Simulation summary

Q: What does r2SCAN+rVV10 give for C6H6N2O4 (Pc)?
A: The elastic stiffness C46 is 2.1 GPa.

Q: What does r2SCAN meta-GGA give for CaTaPd6 (P4/mmm)?
A: The elastic stiffness C11 is 229 GPa, the elastic stiffness C12 is 117 GPa, the elastic stiffness C13 is 110 GPa, the elastic stiffness C33 is 212 GPa, the elastic stiffness C44 is 78.7 GPa and the elastic stiffness C66 is 94.6 GPa.

Q: What does r2SCAN meta-GGA give for V5W5Si6 (Cm)?
A: The elastic stiffness C44 is 125 GPa, the elastic stiffness C55 is 159 GPa, the elastic stiffness C66 is 126 GPa, the elastic stiffness C15 is 3.2 GPa, the elastic stiffness C25 is 0.4 GPa and the elastic stiffness C35 is 0.9 GPa.

Q: What does r2SCAN+rVV10 give for BiSc3Te2 (I4/mmm)?
A: The elastic stiffness C11 is 114 GPa, the elastic stiffness C12 is 70.2 GPa, the elastic stiffness C13 is 19.9 GPa, the elastic stiffness C33 is 164 GPa, the elastic stiffness C44 is 23.2 GPa and the elastic stiffness C66 is 72.4 GPa.

Q: What does r2SCAN meta-GGA give for Ag7PSe6 (P213)?
A: The elastic stiffness C11 is 57.4 GPa, the elastic stiffness C12 is 34.9 GPa and the elastic stiffness C44 is 15.1 GPa.

Task: estimate the r2SCAN+rVV10 result for Sr3Ca2Sb3 (P63/mcm).
Answer: elastic stiffness C11 89.3 GPa, elastic stiffness C12 27.6 GPa, elastic stiffness C13 12.9 GPa, elastic stiffness C33 58.6 GPa and elastic stiffness C44 20.8 GPa

Task: estimate the r2SCAN meta-GGA result for ScIrSi3 (I4mm).
Answer: elastic stiffness C11 190 GPa, elastic stiffness C12 91.6 GPa, elastic stiffness C13 111 GPa, elastic stiffness C33 269 GPa, elastic stiffness C44 44.9 GPa and elastic stiffness C66 39.3 GPa

Q: What does r2SCAN meta-GGA give for Sc6SiS5 (C2/m)?
A: The elastic stiffness C46 is 22.9 GPa.

Q: What does r2SCAN meta-GGA give for TmCu2Ge2 (I4/mmm)?
A: The elastic stiffness C11 is 190 GPa, the elastic stiffness C12 is 66.7 GPa, the elastic stiffness C13 is 80.1 GPa, the elastic stiffness C33 is 198 GPa, the elastic stiffness C44 is 68.7 GPa and the elastic stiffness C66 is 50.0 GPa.

Task: estimate the r2SCAN meta-GGA result for Au6GaSn (R-3).
Answer: elastic stiffness C11 156 GPa, elastic stiffness C12 113 GPa, elastic stiffness C13 85.7 GPa, elastic stiffness C33 111 GPa, elastic stiffness C44 13.0 GPa and elastic stiffness C14 0.8 GPa

Q: What does r2SCAN+rVV10 give for 4H-niobium diselenide (P-6m2)?
A: The elastic stiffness C11 is 151 GPa, the elastic stiffness C12 is 52.0 GPa, the elastic stiffness C13 is 10.9 GPa, the elastic stiffness C33 is 43.8 GPa and the elastic stiffness C44 is 11.8 GPa.

Q: What does r2SCAN meta-GGA give for NbW5 (Cmmm)?
A: The elastic stiffness C11 is 473 GPa, the elastic stiffness C12 is 186 GPa, the elastic stiffness C13 is 224 GPa, the elastic stiffness C22 is 507 GPa, the elastic stiffness C23 is 186 GPa and the elastic stiffness C33 is 473 GPa.

Q: What does r2SCAN meta-GGA give for La2NiRhB2N2 (P-4m2)?
A: The elastic stiffness C11 is 243 GPa, the elastic stiffness C12 is 127 GPa, the elastic stiffness C13 is 126 GPa, the elastic stiffness C33 is 271 GPa, the elastic stiffness C44 is 71.8 GPa and the elastic stiffness C66 is 117 GPa.

Task: estimate the r2SCAN meta-GGA result for Ba3Al2SnGe (Imm2).
Answer: elastic stiffness C44 19.8 GPa, elastic stiffness C55 14.5 GPa and elastic stiffness C66 30.7 GPa

Task: estimate the r2SCAN+rVV10 result for Sn3Te2S (Immm).
Answer: elastic stiffness C44 13.7 GPa, elastic stiffness C55 63.8 GPa and elastic stiffness C66 17.8 GPa

Q: What does r2SCAN meta-GGA give for Y2Fe7 (R-3m)?
A: The elastic stiffness C11 is 178 GPa, the elastic stiffness C12 is 66.4 GPa, the elastic stiffness C13 is 70.4 GPa, the elastic stiffness C33 is 214 GPa, the elastic stiffness C44 is 48.2 GPa and the elastic stiffness C14 is 3.1 GPa.